When Al$_2$SiSe (I$\bar{4}$2d, #122) is calculated with DFT (r2SCAN), the elastic stiffness constant C$_{11}$ is 96.3 GPa, the elastic stiffness constant C$_{12}$ is 51.6 GPa, the elastic stiffness constant C$_{13}$ is 47.8 GPa, the elastic stiffness constant C$_{33}$ is 103 GPa, the elastic stiffness constant C$_{44}$ is 45.2 GPa and the elastic stiffness constant C$_{66}$ is 48.5 GPa.
We ran r²SCAN+rVV10 on Tb6IrI10 (P-1) and found that its elastic stiffness constant C$_{11}$ is 46.0 GPa, its elastic stiffness constant C$_{12}$ is 10.3 GPa, its elastic stiffness constant C$_{13}$ is 10.4 GPa, its elastic stiffness constant C$_{22}$ is 49.6 GPa, its elastic stiffness constant C$_{23}$ is 10.9 GPa and its elastic stiffness constant C$_{33}$ is 42.8 GPa.
When Ca$_2$InRuO$_6$ (P2$_1$/c, #14) is calculated with DFT (r2SCAN), the elastic stiffness constant C$_{11}$ is 243 GPa, the elastic stiffness constant C$_{12}$ is 130 GPa, the elastic stiffness constant C$_{13}$ is 103 GPa, the elastic stiffness constant C$_{22}$ is 281 GPa, the elastic stiffness constant C$_{23}$ is 107 GPa and the elastic stiffness constant C$_{33}$ is 270 GPa.
We ran DFT (r2SCAN) on YMg$_9$Au$_3$ (C2/m, #12) and found that its elastic stiffness constant C$_{44}$ is 49.1 GPa, its elastic stiffness constant C$_{55}$ is 24.9 GPa, its elastic stiffness constant C$_{66}$ is 27.2 GPa, its elastic stiffness constant C$_{15}$ is 3.5 GPa, its elastic stiffness constant C$_{25}$ is -5.3 GPa and its elastic stiffness constant C$_{35}$ is -3.6 GPa.
We ran DFT (r2SCAN) on Sc$_3$TiIn$_4$ (P4/mmm, #123) and found that its elastic stiffness constant C$_{11}$ is 132 GPa, its elastic stiffness constant C$_{12}$ is 43.6 GPa, its elastic stiffness constant C$_{13}$ is 53.5 GPa, its elastic stiffness constant C$_{33}$ is 129 GPa, its elastic stiffness constant C$_{44}$ is 64.5 GPa and its elastic stiffness constant C$_{66}$ is 46.0 GPa.
When Ti5Ga3 (I4/mcm) is calculated with DFT (r2SCAN), the elastic stiffness constant C$_{11}$ is 248 GPa, the elastic stiffness constant C$_{12}$ is 63.0 GPa, the elastic stiffness constant C$_{13}$ is 73.5 GPa, the elastic stiffness constant C$_{33}$ is 200 GPa, the elastic stiffness constant C$_{44}$ is 61.2 GPa and the elastic stiffness constant C$_{66}$ is 95.2 GPa.
When YSc$_2$MgAu$_4$ (R$\bar{3}$m, #166) is calculated with DFT (r2SCAN), the elastic stiffness constant C$_{11}$ is 167 GPa, the elastic stiffness constant C$_{12}$ is 70.8 GPa, the elastic stiffness constant C$_{13}$ is 70.8 GPa, the elastic stiffness constant C$_{33}$ is 114 GPa, the elastic stiffness constant C$_{44}$ is 32.6 GPa and the elastic stiffness constant C$_{14}$ is -8.4 GPa.
We ran DFT (r2SCAN) on La$_4$InGe$_3$ (Pmm2, #25) and found that its elastic stiffness constant C$_{11}$ is 105 GPa, its elastic stiffness constant C$_{12}$ is 45.3 GPa, its elastic stiffness constant C$_{13}$ is 30.5 GPa, its elastic stiffness constant C$_{22}$ is 102 GPa, its elastic stiffness constant C$_{23}$ is 41.3 GPa and its elastic stiffness constant C$_{33}$ is 117 GPa.
When CaFe2(SeO3)4 (P1) is calculated with r²SCAN+U, the elastic stiffness constant C$_{24}$ is -10.4 GPa, the elastic stiffness constant C$_{25}$ is -2.5 GPa, the elastic stiffness constant C$_{26}$ is -5.8 GPa, the elastic stiffness constant C$_{34}$ is -10.1 GPa, the elastic stiffness constant C$_{35}$ is 5.4 GPa and the elastic stiffness constant C$_{36}$ is -5.3 GPa.
We ran DFT (r2SCAN) on ScHfZn$_2$ (P4/mmm, #123) and found that its elastic stiffness constant C$_{11}$ is 128 GPa, its elastic stiffness constant C$_{12}$ is 81.0 GPa, its elastic stiffness constant C$_{13}$ is 89.6 GPa, its elastic stiffness constant C$_{33}$ is 130 GPa, its elastic stiffness constant C$_{44}$ is 81.3 GPa and its elastic stiffness constant C$_{66}$ is 81.1 GPa.
We ran r²SCAN+rVV10 on Cs$_2$AgYCl$_6$ (Fm$\bar{3}$m, #225) and found that its elastic stiffness constant C$_{11}$ is 51.5 GPa, its elastic stiffness constant C$_{12}$ is 21.6 GPa and its elastic stiffness constant C$_{44}$ is 10.2 GPa.
When Hf4InGaN2 (P-6m2) is calculated with DFT (r2SCAN), the elastic stiffness constant C$_{11}$ is 305 GPa, the elastic stiffness constant C$_{12}$ is 85.2 GPa, the elastic stiffness constant C$_{13}$ is 106 GPa, the elastic stiffness constant C$_{33}$ is 270 GPa and the elastic stiffness constant C$_{44}$ is 113 GPa.
We ran r²SCAN+rVV10 on C$_{12}$H$_{10}$Br$_4$Hg$_2$N$_4$ (P$\bar{1}$, #2) and found that its elastic stiffness constant C$_{45}$ is 0.4 GPa, its elastic stiffness constant C$_{46}$ is -1.6 GPa and its elastic stiffness constant C$_{56}$ is 2.0 GPa.
When Rh3Ir2Pd (P4/mmm) is calculated with DFT (r2SCAN), the elastic stiffness constant C$_{11}$ is 527 GPa, the elastic stiffness constant C$_{12}$ is 146 GPa, the elastic stiffness constant C$_{13}$ is 202 GPa, the elastic stiffness constant C$_{33}$ is 424 GPa, the elastic stiffness constant C$_{44}$ is 169 GPa and the elastic stiffness constant C$_{66}$ is 129 GPa.
When ScRhAl (Imma, #74) is calculated with DFT (r2SCAN), the elastic stiffness constant C$_{11}$ is 215 GPa, the elastic stiffness constant C$_{12}$ is 48.6 GPa, the elastic stiffness constant C$_{13}$ is 126 GPa, the elastic stiffness constant C$_{22}$ is 301 GPa, the elastic stiffness constant C$_{23}$ is 91.9 GPa and the elastic stiffness constant C$_{33}$ is 221 GPa.
When BaMnRuP$_2$ (I$\bar{4}$m2, #119) is calculated with DFT (r2SCAN), the elastic stiffness constant C$_{11}$ is 163 GPa, the elastic stiffness constant C$_{12}$ is 53.1 GPa, the elastic stiffness constant C$_{13}$ is 53.3 GPa, the elastic stiffness constant C$_{33}$ is 118 GPa, the elastic stiffness constant C$_{44}$ is 41.8 GPa and the elastic stiffness constant C$_{66}$ is 71.3 GPa.
When C$_{15}$H$_{12}$ClN$_3$O (P$\bar{1}$, #2) is calculated with r²SCAN+rVV10, the elastic stiffness constant C$_{24}$ is 0.3 GPa, the elastic stiffness constant C$_{25}$ is 0.5 GPa, the elastic stiffness constant C$_{26}$ is 8.6 GPa, the elastic stiffness constant C$_{34}$ is -3.3 GPa, the elastic stiffness constant C$_{35}$ is -4.0 GPa and the elastic stiffness constant C$_{36}$ is 1.0 GPa.
When Ag$_2$Te$_4$O$_{11}$ (P$\bar{1}$, #2) is calculated with DFT (r2SCAN), the elastic stiffness constant C$_{45}$ is -15.1 GPa, the elastic stiffness constant C$_{46}$ is 3.3 GPa and the elastic stiffness constant C$_{56}$ is 1.2 GPa.
When Ba$_2$Ir$_2$ZnSn$_3$ (Cm, #8) is calculated with DFT (r2SCAN), the elastic stiffness constant C$_{46}$ is 0.0 GPa.
We ran DFT (r2SCAN) on Zr$_4$CoPdP$_2$ (Pm, #6) and found that its elastic stiffness constant C$_{46}$ is 8.8 GPa.
When SrIr2B2 (Fddd) is calculated with DFT (r2SCAN), the elastic stiffness constant C$_{44}$ is 78.3 GPa, the elastic stiffness constant C$_{55}$ is 96.9 GPa and the elastic stiffness constant C$_{66}$ is 84.8 GPa.
When Sr4Cu3In (Pmm2) is calculated with DFT (r2SCAN), the elastic stiffness constant C$_{11}$ is 37.7 GPa, the elastic stiffness constant C$_{12}$ is 21.0 GPa, the elastic stiffness constant C$_{13}$ is 24.5 GPa, the elastic stiffness constant C$_{22}$ is 50.5 GPa, the elastic stiffness constant C$_{23}$ is 21.6 GPa and the elastic stiffness constant C$_{33}$ is 31.7 GPa.
When Cu$_3$NbTe$_3$S (R3m, #160) is calculated with r²SCAN+rVV10, the elastic stiffness constant C$_{11}$ is 85.7 GPa, the elastic stiffness constant C$_{12}$ is 27.8 GPa, the elastic stiffness constant C$_{13}$ is 20.8 GPa, the elastic stiffness constant C$_{33}$ is 62.8 GPa, the elastic stiffness constant C$_{44}$ is 25.0 GPa and the elastic stiffness constant C$_{14}$ is 2.1 GPa.
We ran DFT (r2SCAN) on SrMg3Zn3 (P63/m) and found that its elastic stiffness constant C$_{11}$ is 41.1 GPa, its elastic stiffness constant C$_{12}$ is 28.1 GPa, its elastic stiffness constant C$_{13}$ is 32.1 GPa, its elastic stiffness constant C$_{33}$ is 85.7 GPa and its elastic stiffness constant C$_{44}$ is 18.8 GPa.